{"formula": "orthorhombic Mo1 S8 Ta1 W2", "sg": "Pmm2, No. 25", "case": "bismuth replacing tungsten (site 1 of 2), 1 in every 4 substituted", "xc": "PBE", "electronic density of states near the Fermi level (within about 0.4 eV) [states/eV per atom]": 0.190}
{"formula": "cubic Ca3 Mg1 Se4", "sg": "Pm-3m, No. 221", "xc": "PBEsol", "directionally averaged hole effective mass (harmonic mean) [m0]": 0.325, "arithmetic mean of the Voigt and Reuss shear moduli [GPa]": 35.54, "VRH Young's modulus [GPa]": 87.52, "max. Γ phonon freq. (computed cell) [cm⁻¹]": 218.3, "energy relative to the composition-weighted average of MgSe and CaSe in their Fm-3m forms [meV atom⁻¹]": 39.28, "VRH Poisson's ratio": 0.231}
{"formula": "trigonal Ga2 In1 N3", "sg": "P3m1, No. 156", "case": "germanium replacing gallium (site 2 of 4), 1 in every 12 substituted", "xc": "r2SCAN", "remark": "doubtful: it includes the strain energy of another functional's geometry", "ΔE_sub [eV]": 1.7}
{"formula": "cubic Ca1 O4 Pd3", "sg": "Pm-3n, No. 223", "case": "fluorine replacing oxygen, 1 in every 16 substituted", "xc": "PBEsol", "electronic density of states near the Fermi level (within about 0.4 eV) [states/eV per atom]": 0.225}